DFT results

With RPBE, we obtain for a (0001)-oriented surface of Ti4Ta2Ge3C4 (#187) (slab: large) a H adsorption energy (RPBE) of -0.26 eV. With DFT-r2SCAN, we obtain for the (001) surface of La2Pd5Si2 (P4/mmm) an E_surf of 1.25 J/m^2. Calculations on Ag2GaO3 (#193) with DFT-r2SCAN yield a shear modulus of 40 GPa and an elastic modulus (E) of 109 GPa. Calculations on Ta2WSi2N6 (Cmcm) with DFT-r2SCAN yield a compression modulus of 296 GPa.